Simulation summary

Crystal & System & Functional & Remark & Result \\
\hline
the reaction RuCl2(CO)3* → RuCl2(CO)2* + CO* on Ru(0001) precovered with 11.8 Si per nm² & 1.02 nm² cell & harmonic transition-state theory on rev-vdW-DF2 & this method missed its lab check on clean surfaces' barriers; the layer has a lower arrangement that the search missed; the barrier may be too high, as the path starts above the reactants' lowest state; the surface itself rearranges; the layer rearranges into a lower form than its reference; may be too fast, as any rise to the separated fragments isn't counted & base-10 logarithm of the reactive sticking coefficient at 300 °C 0.0 \\
the reaction HCOOH* → HCOO* + H* on Rh(111) precovered with 1.3 acac per nm² & 1.57 nm² cell, acac: acetylacetonate & harmonic transition-state theory on rev-vdW-DF2 & this method missed its lab check on clean surfaces' barriers; any barrier to entering the layer is left out & log10 of the unblocked reaction probability per gas-surface encounter at 300 °C (no blocking by the layer) 0.0 \\